[DD-PBE0 + transition-state theory with r²SCAN prefactors] V_O in a-Ga-Zn-O (Ga:Zn = 2:1), N = 168 atoms, sample 2 (remark: a learned potential made the glass; not checked against measurements): log10 of the defect's diffusivity in cm²/s (at 100 °C, Fermi level at the conduction band minimum, with trapping at charge 0) = -45.3, log10 of the defect's diffusivity in cm²/s (at 200 °C, Fermi level at the conduction band minimum, with trapping at charge 0) = -35.7, log10 of the defect's diffusivity in cm²/s (at 300 °C, Fermi level at the conduction band minimum, with trapping at charge 0) = -29.4, log10 of the defect's diffusivity in cm²/s (at 400 °C, Fermi level at the conduction band minimum, with trapping at charge 0) = -25.0
[RPBE//rev-vdW-DF2] surface reaction H2O(ads) + I(ads) → HI(ads) + OH(ads) on Al/Ni-terminated NiAl(110) (remark: not checked against measurements): reaction energy (each species adsorbed separately) = 1.09 eV
[HSE06 on r²SCAN+rVV10 geometries] vacancy-compensated Fe-doped Pca2₁ HfO2, Fe on 18.8% of cation sites and vacancies on 4.69% of O sites, fully relaxed, one Hf26Fe6O61 SQS, uniform switching through the tetragonal P4_2/nmc structure (remark: not checked against measurements; the tetragonal structure is distorted; the reversed state isn't stable): barrier to reach the tetragonal phase = 26.0 meV per formula unit
[ωB97X-D3(BJ)] gaseous Fe(CO)4(NCMe)⁺, doublet, cation of: (acetonitrile)tetracarbonyliron: zero-point energy = 2.203 eV
[r2SCAN meta-GGA] amorphous indium gallium zinc oxide with an atomic ratio of In:Ga:Zn = 1:1:4, Zn atom (neighbours O at 1.91, 1.98 and 1.99 Å; nearest metal Ga at 2.71 Å; 2.99 Å from the defect) at an O vacancy holding one H (charge 0; as H on metal; the missing O was bonded to 2 Ga and 2 Zn; nearest metals Zn at 1.4 Å, Ga at 1.9 Å, Ga at 2.3 Å, Zn at 2.6 Å and Zn at 3.0 Å) (remark: a learned potential made the glass; this form is never the stable one in HSE06): net s spin on the atom (in its PAW sphere) = 0.042 electrons, net p spin on the atom (in its PAW sphere) = 0.057 electrons, net d spin on the atom (in its PAW sphere) = 0.018 electrons
[ωB97M-V/C-PCM//B3LYP-D4] aqueous oxidation of the Si-H bond of Si(AsH2)(SiH3)(OH)-H (a cluster model of silicon with arsenic) by H2O2, microsolvated by 3 additional H2O, c(etchant) = 1 mol/L, oxidation in multiple steps (remark: this method missed its lab check): Gibbs energy barrier at 25 °C (largest rise from the reactants or any minimum reached first) = 131.1 kJ/mol, log10 of the Eyring rate per bond in s⁻¹ (25 °C, 1 mol/L of etchant) = -10.2
[optB88-vdW//r²SCAN+rVV10] amorphous SiO2 with 4.1 OH per nm², reaction WF6 → WF5* + F* at a full inhibitor layer of (dimethylamino)trimethylsilane (bound by SiMe3(NMe2) + H* → SiC3H9* + C2H7N; 2.8 per nm²), 1.45 nm² cell (remark: not checked against measurements; one patch of a glass that a learned potential made; the slab has a lower form): reaction energy (from the separated reactants to the adsorbed products) = 0.53 eV
[PBEsol ΔSCF on r²SCAN+rVV10 geometries] bare NiSi(010), in the setting Pnma, whose b is the shortest axis, surface Ni atom (bonded to 4 Si, and to Cl of the adsorbate; 0.1 Å above the adsorbate-free surface's top heavy atom) beside reacted BCl3 (split into BCl2 (on Ni and Si) and Cl (on Si)), coverage 0.89 per nm² (remark: its lab check passed, but had no case like this; the thin slab distorts; the surface is metastable, as it has a lower form; other products may be lower): core-level Ni 2p3/2 binding-energy shift (relative to the substrate's own line) = -0.94 eV